{"formula": "first transition state in the aqueous cleavage of the Si-N bond of Si(OSi(OH)3)(OH)2-NHSiH3 (a cluster model of nitride with silica on it) by OH⁻ with N(CH3)4⁺", "case": "3 further explicit waters, etchant at 1 mol/L, its parts already together, associative path; at this point: Si-O forms and H transfer", "xc": "B3LYP-D4/C-PCM", "d(Si–N) for the bond to the leaving group [Å]": 1.727, "abs(ν_imag) [cm⁻¹]": 465, "Si···O distance for the bond being formed [Å]": 1.996, "∠(forming bond, bond to LG) [deg]": 84}
{"formula": "α-cristobalite SiO₂(101) with a single-silanol surface concentration of 4.9 × 10¹⁴ cm⁻²", "case": "reaction O-WCl5* + NH3 → O-WCl4(NH2)* + HCl (co-reactant's ligand exchange; following O-H* + WCl6 → O-WCl5* + HCl; the grafted W is bonded to one O of the surface), lateral cell size 1.63 nm²", "xc": "transition-state theory on HSE06-D3(BJ)//r2SCAN+rVV10 with a ωB97M-V cluster correction", "remark": "r2SCAN+rVV10 missed its lab check on barriers; this method's largest rise lies between other states", "log10(kf/s⁻¹) at 300 °C starting from the adsorbed pre-reaction complex": 3.9, "log10(kf/s⁻¹) at 400 °C starting from the adsorbed pre-reaction complex": 5.2}
{"formula": "fluorine-passivated α-Al₂O₃(0001) with 15.3 fluorine atoms per nm²", "case": "reaction Al(SCH3)* + 2 F* → Al vacancy + AlF2(SCH3)(g) at a top Al atom (originally bonded to 3 O and 3 F), A = 1.37 nm² per surface cell", "xc": "ωB97M-V//r2SCAN+rVV10", "remark": "not checked against measurements", "desorption energy of the etching product [eV]": 3.82}
{"formula": "AlH(CH₃)₂* dissociation to Al(CH₃)₂* and H* on the Al/Sc-terminated Al₃Sc(111) surface at a preadsorbed I coverage of 5.2 nm⁻²", "case": "lateral cell area: 1.16 nm²", "xc": "harmonic transition-state theory on optB88-vdW//rev-vdW-DF2", "remark": "the same calculation in rev-vdW-DF2 missed its lab check on clean surfaces' barriers; an adsorbed state may be short-lived", "200 °C forward rate constant, log10(k/s⁻¹)": 11.7, "300 °C forward rate constant, log10(k/s⁻¹)": 11.9, "400 °C forward rate constant, log10(k/s⁻¹)": 12.0}
{"formula": "amorphous Ga-Zn oxide (Ga:Zn = 1:5)", "case": "Zn atom (neighbours O at 1.89, 1.96 and 2.09 Å; H at 1.69 Å; nearest metal Zn at 2.71 Å; 1.69 Å from the defect) at an O vacancy holding one H (charge 0; as H on metal; the missing O was bonded to 1 Ga and 2 Zn; nearest metals Ga at 1.8 Å, Zn at 1.9 Å, Zn at 1.9 Å, Zn at 3.2 Å and Zn at 3.3 Å)", "xc": "LAK on r2SCAN geometries", "remark": "not checked against measurements; a learned potential made the glass; it may ionize in a larger cell; the isotropic part lacks core polarization; this form is never the stable one in HSE06", "isotropic part of the ⁶⁷Zn hyperfine interaction [MHz]": 7.5, "principal ⁶⁷Zn hyperfine coupling constant of smallest magnitude [MHz]": 4.3, "⁶⁷Zn HFC tensor principal value of intermediate magnitude [MHz]": 6.6, "largest-magnitude principal value of the ⁶⁷Zn hyperfine tensor [MHz]": 11.7}
{"formula": "Ag at the (20-21)[1-210] symmetric tilt grain boundary in hcp Ru", "case": "one solute atom per 0.72 nm²", "xc": "RPBE", "remark": "the same calculation in r2SCAN missed its lab check", "min E_seg vs. substitutional solute in bulk Ru (E_seg < 0: segregation favored) [eV]": -0.96}
{"formula": "Zn at the Σ9 (114)[11̄0] symmetric tilt grain boundary in fcc Rh", "case": "substitutional at Rh site, 3.26 solute atoms/nm²", "xc": "DFT-r2SCAN", "shortest Zn–Zn interatomic distance [Å]": 2.69, "minimum Zn–Rh separation [Å]": 2.73, "QTAIM (Bader) atomic charge of the Zn solute [e]": 0.48, "expansion normal to the boundary relative to the clean boundary [Å]": 0.04}
{"formula": "Al₂MgO₄", "sg": "Fd3̄m, cubic", "case": "spinel, [110] tension, all other stress components relaxed", "xc": "DFT-r2SCAN", "remark": "past the first instability in r2SCAN", "transverse strain ε⊥ orthogonal to [001] and the load under an applied tensile strain of 17.5% [%]": 1.1, "transverse strain ε⊥ orthogonal to [001] and the load under an applied tensile strain of 20% [%]": 0.9, "transverse strain ε⊥ orthogonal to [001] and the load under an applied tensile strain of 22.5% [%]": 0.8, "transverse strain ε⊥ orthogonal to [001] and the load under an applied tensile strain of 25% [%]": 0.6, "transverse strain ε⊥ orthogonal to [001] and the load under an applied tensile strain of 27.5% [%]": 0.5, "transverse strain ε⊥ orthogonal to [001] and the load under an applied tensile strain of 30% [%]": 0.4}
{"formula": "near-interface Ge dangling-bond defect backed by one Ge and two Si at SiO₂ on relaxed Si₀.₅Ge₀.₅(001)", "case": "1.4 Å into the Si0.5Ge0.5 from interface 1, total charge 0, reaction: Ge• + H2O → Ge-OH + H", "xc": "DFT-r2SCAN", "remark": "one path at one site in one model; the released atom ends up bonded, not free; more than one step, with one saddle converged; not checked against measurements", "activation energy of the forward reaction [eV]": 1.57, "activation energy of the reverse reaction [eV]": 0.84}
{"formula": "reaction CH2C* → CH2* + C* on Al/Cu-terminated η2-CuAl(001) (axes b < c < a)", "xc": "RPBE//rev-vdW-DF2", "energy barrier for the surface reaction from the adsorbed initial state [eV]": 2.12}
{"formula": "restructured variant of non-crystalline Si₃N₄ carrying both NH and F", "case": "one impact of a neutral 50 eV Ar atom, incident at 55° from the normal, on a line that passes 0.90 Å from H 0.7 Å above the top and 0.89 Å from N at the top, slab at 0 K", "xc": "r2SCAN+rVV10 on r2SCAN geometries", "remark": "not checked against measurements; one trajectory, not a mean; a learned potential made the glass", "total-energy difference, final state (relaxed slab, departed species at rest) minus initial state (undisturbed slab, free projectile) [eV]": 6.61}
{"formula": "GeSe glass", "case": "reaction Ge-Ge + HF → Ge-F + H-Ge of one molecule with one Ge-Ge bond, pre-reaction complex at a typical Ge–Ge site, d = 2.55 Å, attacked Ge coordinated by 2 Se and 2 Ge, leaving Ge by 3 Se and 1 Ge making 105°, 115° and 132° with the bond", "xc": "r2SCAN+rVV10", "remark": "a learned potential made the glass", "distance d between the Ge at the site of attack and the leaving Ge [Å]": 2.53, "distance between the attacked Ge and the F of the molecule [Å]": 2.60, "distance d(F–H) between the molecule's F and the H being transferred [Å]": 0.99, "distance between the leaving Ge and the transferred H [Å]": 2.99}